When Cd substituting for Ti in Ti3AlC (R-3m) (1 in 21) is calculated with r2SCAN, the lattice constant a is 5.918 Å, the lattice constant c is 7.240 Å, the mean distance from the doped site to its 2 nearest neighbours is 2.175 Å and the change in volume per atom is 0.949 %.
We ran HSE06 on Fe substituting for Al (site 2 of 2) in CaAl4O7 (C2/c) (1 in 16) and found that its lattice constant a is 12.89 Å, its lattice constant b is 8.906 Å, its lattice constant c is 5.464 Å, its mean distance from the doped site to its 4 nearest neighbours is 1.864 Å and its change in volume per atom is 0.803 %.